Calculated properties

[r2SCAN on r2SCAN+rVV10 geometries] (0001) surface of β-Si₃N₄ with NH₂ and NH coverages of 6.0 and 6.0 nm⁻², surface Si atom (bonded to 4 N; 2.9 Å below the surface's top heavy atom; one of 9 alike): ground-state Bader charge of Si = 3.09 e, Bader charge on Si in the core-hole state, including the charge of the hole = 3.09 e
[HSE06 hybrid DFT] interstitial O in amorphous In-Ga-Zn oxide (In:Ga:Zn = 3:1:1), at a site where it rests at charge 0 as a peroxide ion, with O bonded to Ga at 1.89 Å, In at 2.23 Å, and O bonded to Zn at 2.03 Å, In at 2.24 Å, Fermi level at the conduction band minimum, against ½O2 (remark: a learned potential made the glass; not checked against measurements, and a related check on crystals missed; a single hole may be bound too weakly; one site in one model): formation energy of the defect in the -1 charge state = 0.73 eV
[PBEsol on rescaled r2SCAN geometries] Ti2N in P42/mnm, H trapped at a vacancy of Ti, H next to 3 Ti and 1 N, including the vacancy's formation, H taken from H2 gas, removed Ti referred to the pure element (remark: not checked against measurements): energy of solution ΔE_sol (ZPE not included) = 3.09 eV, solution energy including r2SCAN zero-point energy = 3.14 eV
[r2SCAN+rVV10] Ni single atom on suspended monolayer h-BN with a single V_B defect, at its adsorption site (remark: this method missed its lab check): perpendicular distance from the mid-plane of the sheet = 0.96 Å
[a collision-limit estimate on PBE0-D3(BJ) with Lindemann falloff] gas-phase reaction WO2Br2 → WOBr2 + O (remark: not checked against measurements; a ground state's spin is unsure): log10 of the upper limit to the rate constant in s⁻¹ at 300 °C in 100 Pa of N₂ = -42.0
[HSE06-D3//r2SCAN+rVV10] H₂ on an a-InGaZnO₄ surface with an OH density of 6.9 nm⁻², not dissociated, surface concentration 0.86E14 cm-2 (remark: not checked against measurements; one small patch, and a learned potential made the glass; the surface is metastable, as it has a lower form): ΔE_ads (negative means binding) = -0.15 eV
[transition-state theory on optB88-vdW//r2SCAN+rVV10] bare cubic TaN(100), distorted, reaction HfI4 → HfI3* + I*, 1.54 nm² periodic slab, gas held at 10 Pa (remark: r2SCAN+rVV10 missed its lab check on sticking probabilities; a structure isn't fully relaxed; its electronic state is in doubt; the ideal slab's distortion is peculiar to this cell; the product can fall back, so it assumes a further step that takes 1 s; the product is barely a minimum): log10(net TOF / s⁻¹) at 150 °C, without competing reactions = -7.0, log10(net TOF / s⁻¹) at 250 °C, without competing reactions = -5.5, log10(net TOF / s⁻¹) at 350 °C, without competing reactions = -4.5, log10(net TOF / s⁻¹) at 450 °C, without competing reactions = -3.8
[optB88-vdW//rev-vdW-DF2] the reaction Co(CH2CHCH2)(CO)3(g) + SiH3Cl(g) → CoSi(s) + 1/2 C2H4(g) + C2H2(g) + 3 CO(g) + 3/2 H2(g) + HCl(g) (remark: this method missed its lab check, putting depositions too far uphill): reaction energy without zero-point or thermal corrections = 4.38 eV, reaction Gibbs energy at 200 °C with all gaseous species at partial pressures of 1 bar = 0.76 eV, reaction Gibbs energy at 300 °C with all gaseous species at partial pressures of 1 bar = 0.09 eV, reaction Gibbs energy at 400 °C with all gaseous species at partial pressures of 1 bar = -0.57 eV
[RPBE//rev-vdW-DF2] Cp-covered Pt(111), periodic surface cell of 1.29 square nanometres (remark: not checked against measurements; at best metastable in rev-vdW-DF2; a forced packing, past saturation): adsorbate formation energy averaged over the layer, 3.9 nm⁻², with chemical potentials set by CH₄(g) and H₂(g) = 7.22 eV
[r2SCAN+rVV10] F-doped silicon oxide (SiOF) with 7 at.% F (amorphous Si₃₆F₈O₆₈ model), reaction Si-O + H2O → Si-OH + H-O of one molecule with one Si-O bond, at one 1.63 Å bond picked for a low transition state and for a low product, with the attacked Si bonded to 4 O, and the leaving O to 2 Si at an angle of 123° to the bond, in the product (remark: the glass is a bond-switching model): net atomic charge on the attacked Si (Bader) = 3.26 e, partial charge (Bader) on the leaving O = -1.50 e, net Bader charge on the reacting molecule's O = -1.46 e, Bader effective charge of the H atom that undergoes transfer = 0.68 e
[r2SCAN+rVV10] Pb_S defect in a free-standing 2H-MoS₂ monolayer: lowest-energy charge state for a mid-gap Fermi level = 0.00 e
[DFT (PBEsol)] rutile TiO₂ with 6 Ti replaced by Zr in a supercell of 8 formula units, single SQS, zero stress, space group Cm, ideal rutile axes with a ≤ b (remark: not checked against measurements; the cell is polar, so this may be a frozen ferroelectric's response; undoped rutile TiO2 comes out much too soft; includes local shifts around the defects): ionic polarization calculated from formal charges = 8.6 μC cm⁻²
[ωB97M-V/SMD//B3LYP-D4] Si–N bond cleavage in the silicon oxynitride cluster model Si(NHSiH₃)(OSiH₃)(OH)-NHSiH₃ by HF together with H₃O⁺ in aqueous solution, microsolvated by 3 additional H2O, c(preassociated etchant) = 1 mol/L, associative path (remark: this method missed its lab check; the change with temperature is unreliable; ωB97M-V's Si-N barriers are far below those from measured etch rates): Gibbs free energy of activation ΔG‡ at 80 °C for the greatest climb from the reactants or any previously reached minimum = 37.5 kJ/mol, log10 of the Eyring rate constant per bond (s⁻¹) at 80 °C and 1 M preassociated etchant = 7.3
[harmonic transition-state theory on rev-vdW-DF2] reaction Hf(N(CH3)2)2(NH3)* → Hf(N(CH3)2)(NH3)* + N(CH3)2* on Hf/N-terminated HfN(100) (remark: this method missed its lab check on barriers; the program warned about an electronic state): base-10 logarithm of the forward reaction rate constant in s⁻¹ at 200 °C = -1.5, base-10 logarithm of the forward reaction rate constant in s⁻¹ at 300 °C = 1.0, base-10 logarithm of the forward reaction rate constant in s⁻¹ at 400 °C = 2.8
[CCSD(T)//PBE0-D3(BJ)] gas-phase reaction Al(N(CH3)2)2(Me-amd) → Al(N(CH3)2)(Me-amd) + N(CH3)2, Me-amd: N,N'-dimethylacetamidinate (remark: not checked against measurements): ΔH_rxn at 298 K = 395.6 kJ/mol
[transition-state theory on rev-vdW-DF2//r2SCAN+rVV10 (no better than guessing on published processes)] bare W(110) versus amorphous Si₃N₄ with surface densities of 4.3 nm⁻² NH₂ and 4.3 nm⁻² NH, initial uptake of AlCl3 after the inhibitor (dimethylamino)trimethylsilane (100 Pa; a full layer wherever it stays), precursor partial pressure 10 Pa (remark: this method missed its lab check on sticking probabilities; first steps on ideal surfaces, not a film's selectivity; one patch of a glass that a learned potential made; the slab has a lower form; this approach missed its lab check on selectivity; uptake on Si3N4 may be too high; uptake on W(110) is rough): log10(R_W(110)/R_Si₃N₄) for uptake at 150 °C = 0.0, log10(R_W(110)/R_Si₃N₄) for uptake at 250 °C = -0.1, log10(R_W(110)/R_Si₃N₄) for uptake at 350 °C = -0.7